Task: estimate the DFT (r2SCAN) result for HfTi5Zn4 [P4/mmm].
Answer: minimum titanium–zinc bond distance d_min 2.70 Å and minimum hafnium–titanium bond distance d_min 2.99 Å

Q: What does r2SCAN+rVV10 give for Fr2H2Po [C2/c]?
A: The shortest H–H distance is 0.75 Å, the minimum francium–hydrogen bond distance d_min is 3.73 Å and the minimum francium–polonium bond distance d_min is 3.93 Å.

Task: estimate the r2SCAN+rVV10 result for LiInSn2Cl6 [R3].
Answer: minimum tin–chlorine bond distance d_min 2.56 Å, minimum lithium–chlorine bond distance d_min 2.58 Å and minimum indium–chlorine bond distance d_min 2.96 Å

Task: estimate the DFT (r2SCAN) result for Y3IrGa3Sn2 [P-62m].
Answer: minimum iridium–gallium bond distance d_min 2.68 Å, minimum yttrium–iridium bond distance d_min 2.84 Å and minimum gallium–tin bond distance d_min 2.92 Å

Q: What does DFT (r2SCAN) give for La8AgSn2 [C2/m]?
A: The minimum lanthanum–silver bond distance d_min is 3.13 Å and the minimum lanthanum–tin bond distance d_min is 3.32 Å.

Task: estimate the DFT (r2SCAN) result for La2Co2Sn2C [C2/m].
Answer: minimum cobalt–carbon bond distance d_min 1.71 Å, minimum cobalt–tin bond distance d_min 2.54 Å and minimum lanthanum–carbon bond distance d_min 2.80 Å

Task: estimate the r2SCAN+rVV10 result for AgBi5S8 [F-43m].
Answer: minimum silver–sulfur bond distance d_min 2.60 Å and minimum bismuth–sulfur bond distance d_min 2.66 Å

Task: estimate the DFT (r2SCAN) result for Sc3CuSe [Cmcm].
Answer: minimum scandium–selenium bond distance d_min 2.61 Å and minimum scandium–copper bond distance d_min 2.66 Å

Task: estimate the DFT (r2SCAN) result for LaCuIn4 [Cmcm].
Answer: minimum copper–indium bond distance d_min 2.62 Å, shortest In–In distance 2.95 Å and minimum lanthanum–indium bond distance d_min 3.28 Å

Q: What does r2SCAN+rVV10 give for C10H7BF2N2O2 [P-1]?
A: The minimum carbon–hydrogen bond distance d_min is 1.08 Å, the minimum carbon–nitrogen bond distance d_min is 1.30 Å, the minimum carbon–oxygen bond distance d_min is 1.32 Å and the minimum boron–fluorine bond distance d_min is 1.38 Å.

Task: estimate the r2SCAN+rVV10 result for Tl3CeY3Se8 [R-3m].
Answer: minimum cerium–selenium bond distance d_min 2.86 Å, minimum yttrium–selenium bond distance d_min 2.87 Å and minimum thallium–selenium bond distance d_min 3.29 Å

Q: What does DFT (r2SCAN) give for Nb4Mo3Cr [P4/mmm]?
A: The minimum niobium–chromium bond distance d_min is 2.73 Å and the minimum niobium–molybdenum bond distance d_min is 2.77 Å.